Simulation summary

compound	symmetry	case	functional	remark	result
TaNb₅S₆	P3̄1m	-	PET-OMat-S (machine-learned potential)	-	atomic volume 15.6 Å^3/atom
MgHg3SeTe3	R3m	-0.8% biaxial strain in the (0001) plane	PET-OMat-S (machine-learned potential)	-	strain energy E_s 0.997 meV atom⁻¹; mean biaxial stress (tension positive) -0.566 GPa
Hf4Al2Si3Ge	Cm	-	PET-OMAD-S (machine-learned potential)	-	E_f -0.66 eV/atom
WRu2In	P4/mmm	-	PBEsol+DMFT	-	largest long-lived d-shell local moment in the paramagnetic state 0.141 Bohr magnetons; instantaneous d-shell moment (maximum over sites) 1.508 Bohr magnetons; quasiparticle mass renormalization 1.143
NiAl₂	I4/mcm	-	HISS	-	D(E) averaged from about 0.2 eV below to about 0.2 eV above E_F 0.246 states/eV per atom
KNaLi₂Be₄P₄	C2/m	-	PBEsol	-	atomic volume 16.0 Å^3/atom
Sc2ZrPdPt2	C2/c	+2% biaxial strain in the (001) plane	PBEsol	-	D(E) averaged from about 0.4 eV below to about 0.4 eV above E_F 0.523 states/eV per atom; strain energy E_s 10.97 meV atom⁻¹; mean biaxial stress (tension positive) 4.698 GPa
Ta₂WAl₉	Fmmm	-	LDA	-	D(E) averaged from about 0.4 eV below to about 0.4 eV above E_F 0.332 states/eV per atom
BaCu	R3̄m	-	HSE06	-	calculated energy band gap 0.00 eV
RbKBr₂	Fm3̄m	-	PBEsol	without LO-TO splitting	highest Γ-point phonon frequency 88 cm⁻¹
C40 vanadium disilicide	-	+2.4% uniaxial strain along [11-20], other dimensions held	WC	-	D(E) averaged from about 0.2 eV below to about 0.2 eV above E_F 0.571 states/eV per atom
Ba₂ZnTeO₆	Fm3̄m	-	PET-OMAD-S (machine-learned potential)	without LO-TO splitting	highest Γ-point phonon frequency 663 cm⁻¹